DFT results

GGA-PBEsol predicts that zincblende boron phosphide(110) (8.0-Å-thick slab) has an E<sub>vac</sub> − E<sub>CBM</sub> of 5.21 eV.
r²SCAN+rVV10 predicts that HfWV2O8 [Pmmm] has an average DOS within approximately ±0.4 eV of the Fermi level of 0.365 states/eV per atom, a degree of spin polarisation around E<sub>F</sub> of 80.51 % and a maximum spin magnetic moment on a single atom of 1.761 Bohr magnetons.